Calculated properties

- grain-boundary diffusion of O along the Σ11 (113)[1-10] symmetric tilt boundary of fcc Al: r2SCAN (remark: this method missed its lab check) energy penalty for substitutional occupancy by O relative to its most stable state there 0.55 eV, interstitial O energy relative to the most stable O site there 0.00 eV
- clean CaO(100) slab, reaction Ca* + 2 HCl(g) + 2 pyridine(g) → Ca vacancy holding 2 H + CaCl2(py)2(g) (py = pyridine) at a top Ca atom (originally bonded to 5 O), 1.37 nm² cell: ωB97M-V//r²SCAN+rVV10 (remark: not checked against measurements) energy of the overall reaction per atom removed -2.20 eV
- orthorhombic NiSi (nickel monosilicide) in No. 62, randomly distributed substitutional S on Si sites, 6.2 per 100 lattice sites, or 12% of the Si sites: r²SCAN on PBEsol geometries approximate relative contribution of nickel to the PDOS at E<sub>F</sub> 79 %, approximate relative contribution of silicon to the PDOS at E<sub>F</sub> 15 %, approximate relative contribution of sulfur to the PDOS at E<sub>F</sub> 6 %
- chlorine incorporated in place of oxygen in an amorphous oxide of In, Ga and Zn in the atomic ratio 4:2:3, at an O site originally bonded to Ga at 1.82 Å, Zn at 1.97 Å, Zn at 2.02 Å, In at 2.26 Å: DD-PBE0 (remark: a learned potential made the glass; not checked against measurements; one site in one model; includes a lasting rearrangement of the glass) Fermi level, counted upwards from the conduction band minimum, at which the ion takes two electrons and parts into a neutral O vacancy and a distant ion (charge +1) -0.07 eV
- amorphous silicon oxycarbide with 9% C and no H (modelled as Si42C10O64), reaction Si-C + H2S → Si-SH + H-C of one molecule with one Si-C bond, at the bond with the lowest transition state found: PBE0-D3(BJ) on r²SCAN+rVV10 geometries (remark: barely checked against measurements; the glass is a bond-switching model; probably about 0.2 eV too low, to judge by coupled cluster on molecules) activation energy relative to the molecule's lowest-energy state next to the bond 1.98 eV
- zinc-blende indium monophosphide in No. 216, magnesium-beryllium pair (Mg<sub>In</sub>–Be<sub>In</sub>), charge 0, atom: P with 1 Be at 2.21 Å, 1 P at 2.26 Å and 2 In at 2.62 Å, 2.2 Å from the defect: HSE06 ΔSCF on r²SCAN geometries (remark: such values missed their lab check, which had only other elements; one k-point can split like atoms by about 0.3 eV) P 2p core-level shift (CLS) referenced to the ideal bulk crystal 0.43 eV
- wurtzite-type AlN containing Si at 6.25% of cation sites and charge-balancing cation vacancies at 2.08% of cation sites, (0001) film at +2% biaxial strain, one quasi-random Al44Si3N48 cell, uniform polarization reversal through the layered hexagonal structure: HSE06 on r²SCAN+rVV10 geometries (remark: not checked against measurements) polarisation switching barrier 269.1 meV per formula unit
- pristine AlN (10-10) facet, surface Al atom (bonded to 3 N, and to C of the adsorbate; 0.1 Å above the adsorbate-free surface's top heavy atom) beside reacted AlEt3 (split into C4H10Al (on Al and N) and C2H5 (on Al)), coverage 1.08 per nm²: PBEsol ΔSCF on r²SCAN+rVV10 geometries (remark: its lab check passed, but had no case like this; other products may be lower) Al 2p3/2 binding energy shift relative to the substrate peak -0.03 eV
- BN in F-43m, Ni on B's site, neutral, 3 unpaired electrons: r²SCAN + T-matrix (remark: not checked against measurements; leaves out scattering by the defect's spin or reorientation) frequency of the lowest phonon-scattering resonance, sharp or broad, determined from scattering phase shifts 7.4 THz
- hexagonal Ti<sub>2</sub>AlN in No. 194, fluorine interstitial, under 1 bar of F2, if no compound forms: PBEsol on rescaled r²SCAN geometries (remark: not checked against measurements; beyond the dilute limit, so only a formal value) log₁₀ solubility of F (F/host atomic ratio) at 100 °C 27.8, log₁₀ solubility of F (F/host atomic ratio) at 400 °C 13.4, log₁₀ solubility of F (F/host atomic ratio) at 800 °C 6.8
- clean bixbyite In<sub>2</sub>O<sub>3</sub>(111) surface, surface In atom (bonded to 5 O, and to Cl of the adsorbate; 0.9 Å below the adsorbate-free surface's top heavy atom; one of 2 alike) beside reacted Cl2 (split into Cl (on O) and Cl (on In)), coverage 0.56 per nm²: r²SCAN ΔSCF on r²SCAN+rVV10 geometries (remark: its lab check passed, but had no case like this; other products may be lower) In 3d5/2 binding energy shift relative to the substrate peak 0.23 eV, In 3d5/2 CLS in the initial-state approximation, relative to the substrate peak 0.14 eV, screening component of the substrate-referenced indium 3d5/2 binding-energy shift 0.09 eV
- hexagonal HfB<sub>2</sub> (hafnium diboride) in No. 191, diffusion of interstitial nitrogen, at the highest saddle for diffusion within the (001) plane, N next to 1 B: r2SCAN d<sub>min</sub>(N-B) 1.42 angstrom, distance between the N atom and the closest B site of the perfect lattice 1.17 angstrom, N jump distance 1.56 angstrom
- formation of [Ca(C<sub>2</sub>H<sub>5</sub>O<sub>7</sub>P<sub>2</sub>)(H<sub>2</sub>O)<sub>6</sub>]⁻ from [Ca(C<sub>2</sub>H<sub>6</sub>O<sub>7</sub>P<sub>2</sub>)(H<sub>2</sub>O)<sub>5</sub>] and H<sub>2</sub>O in aqueous solution with release of H⁺, ligand, in any protonation state: 1-hydroxyethane-1,1-diphosphonate: ωB97M-V/SMD//B3LYP-D4 with no outer waters and a literature proton hydration energy (remark: this method missed its lab check; the method's mean absolute error on like measurements is 4.1 log units) ionisation constant pKa at 25 °C 9.0, standard molar Gibbs energy of reaction at 25 °C 51.5 kJ mol⁻¹
- RuSi in Pm-3m, Rh on Si's site: PBEsol on r²SCAN geometries (remark: not checked against measurements) dissolution energy of Rh with elemental bulk Rh and Si as reference states 2.23 eV
- CH<sub>3</sub>CH<sub>2</sub>OH* → CH<sub>2</sub>CH<sub>2</sub>OH* + H* on Ru(0001) with 1.9 nm⁻² of preadsorbed 1,3-cyclohexadiene, 1.59 nm² cell, chd: 1,3-cyclohexadiene: rev-vdW-DF2 (remark: this method missed its lab check on clean surfaces' barriers; any barrier to entering the layer is left out) transition-state energy relative to the gas-phase reactant 0.09 eV
- amorphous Si<sub>3</sub>N<sub>4</sub> with NH<sub>2</sub> and NH surface densities of 4.3 and 4.3 nm⁻², etch step (*N)3Si(NH2) + HCl(g) → (*N)3SiCl + NH3(g) (HCl replacing NH2), at the Si that starts bonded to N at 1.73, N at 1.73, N at 1.79 and N at 1.79 Å, whose 1.73 Å bond breaks, 1.16 nm² cell: rev-vdW-DF2//r²SCAN+rVV10 (remark: r2SCAN+rVV10 missed its lab check on barriers; a higher saddle may lie on the way; its edge-sharing tetrahedra may be unusually reactive; one patch of a glass that a learned potential made; one site of one small amorphous model; the saddle covers only a later part of the step; the saddle covers only part of the step; the surface is metastable, as it has a lower form) E<sub>a</sub>,rev (from adsorbed products) 0.80 eV
- cyclo[CCHCHCHCH](ads) → CHCHCHCHC(ads) on Pt(111): rev-vdW-DF2 (remark: not checked against measurements) reaction energy for separately adsorbed reactants and products -0.52 eV
- tin at the coincidence-lattice interface between the (110) face of Mo and the (0001) face of Ru, one solute atom per 1.05 nm², matched at 15:16 surface cells, rotated by 24.7°, Ru strained by 3% and 0.9%: RPBE (remark: the same calculation in r2SCAN missed its lab check; an idealized interface, with no sites tried inside the Ru) Rice-Wang embrittlement energy per solute atom, signed negative for embrittlers and positive for cohesion enhancers, solute ending up on the Ru fracture surface -1.46 eV
- gas-phase protolysis SiH(N(CH3)2)3 + HBr → SiBr(N(CH3)2)3 + H2: ωB97X-D3(BJ) new Si–Br bond length in the first product 2.26 angstrom, MBO(Si–Br) for the new bond in the first product 1.04, q<sub>Hirshfeld</sub>(Si) in product 1 0.43 e, r(H-H) for the newly formed bond in product 2 0.76 angstrom, Mayer bond order of the new H-H bond in the second product 1.00
- a-In–Ga–Zn–O with cation ratio In:Ga:Zn = 2:1:3, O atom (neighbours Ga at 1.88 Å (which has 4 O), Zn at 2.07 Å (4 O), Zn at 2.10 Å (4 O), In at 2.17 Å (6 O)), defect-free, quenched sample 2, 1 eV broadening, energy scale calibrated to ZnO's measured peak: LAK with a full core hole on r²SCAN geometries (remark: not checked against measurements; a learned potential made the glass) O K-edge XANES peak height (absolute cross section, peak 1 of 4) 1.15 Mb, O K-edge absorption cross section at the 2nd of 4 peaks 1.13 Mb, O K-edge absorption cross section at the 3rd of 4 peaks 0.81 Mb, oxygen K-edge X-ray absorption cross section at peak 4 of 4 0.36 Mb
- argutite (germanium(IV) oxide), vacancy-antimony pair (V<sub>O</sub>–Sb<sub>Ge</sub>), in its lowest form at each charge: HSE06 (remark: not checked against measurements) lowest eigenvalue of the elastic dipole tensor in charge state +1, with the Fermi level at the VBM (positive for lattice expansion) 4.0 eV, middle eigenvalue of the elastic dipole tensor, charge state +1, E<sub>F</sub> at the valence band maximum (positive for lattice expansion) 10.8 eV, largest principal elastic dipole component, q = +1, Fermi level referenced to and set at the VBM (positive sign for lattice dilation) 17.5 eV
- N_O near the Al<sub>2</sub>O<sub>3</sub>/GaN(0001) interface, 4.6 Å into the amorphous Al2O3 from interface 2, the N face, (000-1), of GaN against Al2O3, at a site bonded to 3 Al: HSE06 (remark: one site in one model) total spin magnetic moment (q = 0) 1 μB, nearest-neighbor distance of the N atom, to Al, charge state 0 1.866 angstrom, intrinsic atomic orbital charge, N atom, q = 0 -0.75 e, largest atomic Hirshfeld spin population, on N, charge state 0 0.76 μB
- t-phase Hf<sub>0.5</sub>Zr<sub>0.5</sub>O<sub>2</sub> (space group P42/nmc) with 3.12 cation% Al and 3.12 cation% P, stress-free, one quasi-random Hf15Zr15AlPO64 cell: HSE06 on r²SCAN+rVV10 geometries (remark: not checked against measurements; the tetragonal cell is distorted, and is tetragonal only on average) calculated band gap (counting any defect levels) 5.78 eV
- gaseous SbOCl2, name: dichlorooxoantimony: binary-encounter-Bethe (BEB) theory on Hartree-Fock orbitals with an ωB97M-V threshold (remark: this method missed its lab check) maximum total electron-impact ionization cross section 11.0 Å²
- slab model of the cubic ZrO<sub>2</sub> (100) surface (Fm-3m, free-standing, 6 cation layers), with 1 H2O taken up on each face per 26 Å² cell: r²SCAN+rVV10 (remark: not checked against measurements; the film left that phase as it relaxed, and what it became depends on the search; sensitive to the arrangement of H; the k-mesh can miss a band edge) average ionization potential of the two surfaces 6.83 eV, E<sub>ea</sub> averaged over the two sides 2.58 eV, calculated band gap (counting any surface states) 4.26 eV
- unsupported (001) nanosheet comprising 6 cationic layers of m-ZrO<sub>2</sub> (P21/c), 2×1 cell, bare, doped with 2 Ga for Zr and 1 O vacancy per 54 Å² cell, dopants in the middle layers: r²SCAN+rVV10 (remark: not checked against measurements; the doped film is only metastable) Ga incorporation energy per Ga (β-Ga<sub>2</sub>O<sub>3</sub> in, monoclinic ZrO<sub>2</sub> out) 0.955 eV per Ga, absolute change in vacuum-level offset upon doping 0.07 eV
- Hf<sub>2</sub>Si<sub>2</sub>O<sub>5</sub>N<sub>2</sub> in the amorphous state, reaction Si-O + H2 → Si-H + H-O of one molecule with one Si-O bond, at one 1.66 Å bond picked as typical, with the attacked Si bonded to 2 O and 2 N, and the leaving O to 1 Si and 2 Hf at angles of 92° and 97° to the bond: PBE0-D3(BJ) on r²SCAN+rVV10 geometries (remark: barely checked against measurements; a learned potential made the glass; other bonds change too; probably about 0.2 eV too low, to judge by coupled cluster on molecules; the search is unsure in glasses with a metal; the highest of 2 saddles) TS energy (relative to the isolated molecule and bare glass) 2.77 eV, activation energy relative to the molecule's lowest-energy state next to the bond 1.93 eV
- unsupported (001) nanosheet comprising 6 cationic layers of m-ZrO<sub>2</sub> (P21/c), 2×1 cell, bare, doped with 1 Ce for Zr per 54 Å² cell, dopants in the second cation layer: LDA on r²SCAN+rVV10 geometries (remark: not checked against measurements) Ce solution energy with fluorite CeO<sub>2</sub> as the Ce source and monoclinic ZrO<sub>2</sub> as the sink 0.141 eV per Ce, change in vacuum-level offset upon doping (face nearer the dopants minus far face) 0.07 eV
- aqueous-phase ligand exchange [Pb(C<sub>3</sub>H<sub>2</sub>O<sub>4</sub>)(H<sub>2</sub>O)<sub>3</sub>] + C<sub>3</sub>H<sub>2</sub>O<sub>4</sub>²⁻ → [Pb(C<sub>3</sub>H<sub>2</sub>O<sub>4</sub>)<sub>2</sub>(H<sub>2</sub>O)]²⁻ + 2 H<sub>2</sub>O, ligand, in any protonation state: malonate: ωB97M-V/C-PCM//B3LYP-D4 with no outer waters (remark: the same calculation in ωB97M-V/SMD missed its lab check) log10 of the stability constant at 25 °C 15.8
- hexagonal TiB<sub>2</sub> (titanium diboride) in No. 191, chromium diffusing by the vacancy mechanism, on Ti's site, paired with a vacancy of Ti: optB86b-vdW on r²SCAN geometries m_Cr at the TS 0 μB
- monoclinic hafnium(IV) oxide, hydrogen-tin pair (H<sub>i</sub>–Sn<sub>Hf</sub>), net spin 0 μB at charge +1 and 1 μB at charge 0: DD-r²SCAN (remark: one charge is never the lowest (negative U); the host also self-traps holes; such values missed their lab check) emission FWHM at 0 K for hole capture in charge state 0 0.63 eV
- TiSi<sub>2</sub>O<sub>6</sub> in the amorphous state, one Cl2 molecule, at one cell's bottleneck, in a ring of 7 Si and 7 O atoms, centred 1.69 Å from the nearest atom of the undisturbed glass, closest contact Cl to O 2.75 Å: rev-vdW-DF2 on r²SCAN+rVV10 geometries (remark: not checked against measurements; a learned potential made the glass; for the intact gas, which may also react with the glass) activation energy for permeation, from the gas phase to the top of the easiest path through the glass 1.82 eV, diffusion barrier (highest point on the lowest-barrier path through the glass, relative to the lowest-energy site) 2.44 eV